Simulation summary

With MACE-MPA-0 (machine-learned potential), we obtain for cubic TaRuCoAl (F-43m) a Hill shear modulus of 87.49 GPa, an isotropic Young's modulus in the Voigt–Reuss–Hill (VRH) scheme of 234.8 GPa, a single-crystal elastic constant C11 of 313.7 GPa, a single-crystal elastic constant C12 of 213.7 GPa, a single-crystal elastic constant C44 of 127.3 GPa and a frequency of the highest optical mode at Γ in the computed cell of 305.7 cm-1.

Calculations on AgAu (Pbcm) (2 + 2 superlattice) with GGA-PBEsol (remark: doubtful: differences from other cells or methods may come from unequal k-meshes, smearings or other settings) yield a Hill shear modulus of 34.94 GPa and an isotropic Young's modulus in the Voigt–Reuss–Hill (VRH) scheme of 96.92 GPa.

Calculations on rhombohedral ZnSnTe$_{2}$ (R-3m) (superlattice period 1 + 1) with PET-OMat-S (machine-learned potential) yield a Hill shear modulus of 15.03 GPa, an isotropic Young's modulus in the Voigt–Reuss–Hill (VRH) scheme of 40.50 GPa, a Poisson's ratio (Voigt–Reuss–Hill average) of 0.347, an isotropic aggregate V$_{P}$ of 3.142 km s⁻¹, a transverse sound velocity v$_{t}$ of the polycrystalline aggregate of 1.520 km s⁻¹ and a θ$_{D}$^el of 167.4 K.

With MACE-MPA-0 (machine-learned potential), we obtain for orthorhombic Sc$_{2}$AgCu (Cmcm) a Hill shear modulus of 35.17 GPa, an isotropic Young's modulus in the Voigt–Reuss–Hill (VRH) scheme of 91.15 GPa, a frequency of the highest optical mode at Γ in the computed cell of 198.0 cm-1, a Poisson's ratio (Voigt–Reuss–Hill average) of 0.296, an isotropic aggregate V$_{P}$ of 4.600 km s⁻¹ and a transverse sound velocity v$_{t}$ of the polycrystalline aggregate of 2.476 km s⁻¹.

Calculations on tetragonal InGa$_{3}$N$_{2}$As$_{2}$ (P-4m2) with PET-OMat-S (machine-learned potential) yield a Hill shear modulus of 35.30 GPa, an isotropic Young's modulus in the Voigt–Reuss–Hill (VRH) scheme of 93.37 GPa, a single-crystal elastic constant C11 of 137.8 GPa, a single-crystal elastic constant C12 of 59.37 GPa, a single-crystal elastic constant C13 of 70.23 GPa and a single-crystal elastic constant C33 of 115.9 GPa.

With N12, we obtain for rhombohedral InBiTeSe (R3m) (superlattice period 1 + 1) a Hill shear modulus of 18.53 GPa, an isotropic Young's modulus in the Voigt–Reuss–Hill (VRH) scheme of 45.86 GPa, a frequency of the highest optical mode at Γ in the computed cell of 121.4 cm-1, a Poisson's ratio (Voigt–Reuss–Hill average) of 0.238, an isotropic aggregate V$_{P}$ of 2.746 km s⁻¹ and a transverse sound velocity v$_{t}$ of the polycrystalline aggregate of 1.611 km s⁻¹.

With r²SCAN, we obtain for Pb2SeS (P4/mmm) (1 + 1 superlattice) a Hill shear modulus of 30.70 GPa, an isotropic Young's modulus in the Voigt–Reuss–Hill (VRH) scheme of 77.53 GPa, a Poisson's ratio (Voigt–Reuss–Hill average) of 0.263, an isotropic aggregate V$_{P}$ of 3.505 km s⁻¹, a transverse sound velocity v$_{t}$ of the polycrystalline aggregate of 1.989 km s⁻¹ and a θ$_{D}$^el of 216.5 K.

With PET-OMat-S (machine-learned potential), we obtain for monoclinic Hf$_{2}$Ta$_{2}$InGa (P2/c) (superlattice period 2 + 2) a Hill shear modulus of 65.30 GPa, an isotropic Young's modulus in the Voigt–Reuss–Hill (VRH) scheme of 167.4 GPa, a Poisson's ratio (Voigt–Reuss–Hill average) of 0.282, an isotropic aggregate V$_{P}$ of 4.099 km s⁻¹, a transverse sound velocity v$_{t}$ of the polycrystalline aggregate of 2.260 km s⁻¹ and a θ$_{D}$^el of 278.3 K.

With GGA-PBEsol, we obtain for monoclinic ordered Si$_{0.5}$Ge$_{0.5}$S$_{2}$ (Pc) (superlattice period 2 + 2) a Hill shear modulus of 16.47 GPa, an isotropic Young's modulus in the Voigt–Reuss–Hill (VRH) scheme of 40.27 GPa, a Poisson's ratio (Voigt–Reuss–Hill average) of 0.223, an isotropic aggregate V$_{P}$ of 4.051 km s⁻¹, a transverse sound velocity v$_{t}$ of the polycrystalline aggregate of 2.420 km s⁻¹ and a θ$_{D}$^el of 282.3 K.

With MACE-MPA-0 (machine-learned potential), we obtain for tetragonal La$_{2}$ZrTiGe$_{2}$ (P-4m2) a Hill shear modulus of 28.21 GPa, an isotropic Young's modulus in the Voigt–Reuss–Hill (VRH) scheme of 72.54 GPa, a single-crystal elastic constant C11 of 102.4 GPa, a single-crystal elastic constant C12 of 63.67 GPa, a single-crystal elastic constant C13 of 34.27 GPa and a single-crystal elastic constant C33 of 65.58 GPa.

Calculations on ScInTe2 (P-6m2) (2 + 2 superlattice) with PET-OMat-S (machine-learned potential) yield a Hill shear modulus of 9.10 GPa, an isotropic Young's modulus in the Voigt–Reuss–Hill (VRH) scheme of 22.44 GPa, a Poisson's ratio (Voigt–Reuss–Hill average) of 0.233, an isotropic aggregate V$_{P}$ of 2.215 km s⁻¹, a transverse sound velocity v$_{t}$ of the polycrystalline aggregate of 1.307 km s⁻¹ and a θ$_{D}$^el of 135.3 K.

Calculations on orthorhombic WPtRhCo (Ama2) (superlattice period 1 + 1) with SevenNet-0 (machine-learned potential) yield a Hill shear modulus of 56.01 GPa, an isotropic Young's modulus in the Voigt–Reuss–Hill (VRH) scheme of 156.0 GPa, a frequency of the highest optical mode at Γ in the computed cell of 208.2 cm-1, a Poisson's ratio (Voigt–Reuss–Hill average) of 0.392, an isotropic aggregate V$_{P}$ of 4.448 km s⁻¹ and a transverse sound velocity v$_{t}$ of the polycrystalline aggregate of 1.873 km s⁻¹.

With HSE, we obtain for KBaSb (P63/mmc) a Hill shear modulus of 13.69 GPa, an isotropic Young's modulus in the Voigt–Reuss–Hill (VRH) scheme of 34.50 GPa, a single-crystal elastic constant C11 of 43.21 GPa, a single-crystal elastic constant C12 of 24.44 GPa, a single-crystal elastic constant C13 of 9.86 GPa and a single-crystal elastic constant C33 of 43.12 GPa.

Calculations on tetragonal TlRbLi$_{2}$Se$_{2}$ (P4mm) with MACE-MPA-0 (machine-learned potential) yield a Hill shear modulus of 5.67 GPa, an isotropic Young's modulus in the Voigt–Reuss–Hill (VRH) scheme of 15.52 GPa, a single-crystal elastic constant C11 of 39.50 GPa, a single-crystal elastic constant C12 of 3.06 GPa, a single-crystal elastic constant C13 of 15.75 GPa and a single-crystal elastic constant C33 of 29.28 GPa.

Calculations on cubic Co$_{2}$GaGe (Fm-3m) with PET-OMat-S (machine-learned potential) yield a Hill shear modulus of 47.06 GPa, an isotropic Young's modulus in the Voigt–Reuss–Hill (VRH) scheme of 128.3 GPa, a single-crystal elastic constant C11 of 209.7 GPa, a single-crystal elastic constant C12 of 129.2 GPa, a single-crystal elastic constant C44 of 52.21 GPa and a Poisson's ratio (Voigt–Reuss–Hill average) of 0.363.

With MACE-MPA-0 (machine-learned potential), we obtain for monoclinic SrCaVO$_{3}$ (P2/m) (superlattice period 1 + 1) (remark: not the ground state) a Hill shear modulus of 77.20 GPa, an isotropic Young's modulus in the Voigt–Reuss–Hill (VRH) scheme of 190.4 GPa, a Poisson's ratio (Voigt–Reuss–Hill average) of 0.233, an isotropic aggregate V$_{P}$ of 6.987 km s⁻¹, a transverse sound velocity v$_{t}$ of the polycrystalline aggregate of 4.121 km s⁻¹ and a θ$_{D}$^el of 566.8 K.